{"formula": "cubic ruthenium monoaluminide (RuAl)", "sg": "Pm-3m, no. 221", "case": "relaxed [111] tensile loading at a fixed hydrostatic pressure of 4 GPa, with the pressurized crystal as the stress and strain reference", "xc": "r2SCAN meta-GGA", "remark": "not checked against measurements; run without spin, though a magnetic state lies lower at the highest stress; approximate; only a few wavevectors were tested", "true stress at the onset of the first instability (soft phonon mode) [GPa]": 25.4, "relative elongation ΔL/L0 at the first loss of stability [%]": 13.7}
{"formula": "tetragonal moly disilicide (MoSi2)", "sg": "I4/mmm, no. 139", "case": "C11b structure, uniaxial tension along [110], all other stress components relaxed", "xc": "r2SCAN meta-GGA", "remark": "not checked against measurements; approximate; only a few wavevectors were tested", "true stress at the onset of the first instability (soft phonon mode) [GPa]": 32.1, "relative elongation ΔL/L0 at the first loss of stability [%]": 10.8}